Computed values

compound; symmetry; theory; number of 5s electrons per tin atom in filled states; DOS-weighted average of E − E_VBM over occupied Sn 5s states [eV]; number of 5p electrons per tin atom in filled states; number of 4s electrons per arsenic atom in filled states; DOS-weighted average of E − E_VBM over occupied As 4s states [eV]; number of 4p electrons per arsenic atom in filled states
SnFr2As2; Ibam; r2SCAN+rVV10; 1.3; -7.61; 2.3; 1.7; -9.76; 4.1